compound, system, method, remark, result
a free-standing (101) film of 8 cation layers cut from polar orthorhombic (Pca21) ZrO2, "polar axis c, with 5 H2O taken up on each face per 37 Å² cell", r²SCAN on r²SCAN+rVV10 geometries, not checked against measurements; it may have no barrier to the lower form; some molecules are loosely bound and turn easily; sensitive to the arrangement of H; only metastable, vacuum level of the positively polarized surface relative to the negatively polarized surface -3.58 eV
"slab model of the orthorhombic Pca21 Hf0.5Zr0.5O2 (100) surface (free-standing, 6 cation layers)", "polar axis c, Hf and Zr in alternate planes, with 1 × (O replaced by NH) on each face per 26 Å² cell", HSE06 on r²SCAN+rVV10 geometries, not checked against measurements; sensitive to the arrangement of H, "vacuum level of the positively polarized surface relative to the negatively polarized surface -0.22 eV; change in ionization potential relative to the bare film (from the bulk VBM, averaged over both surfaces) -1.06 eV"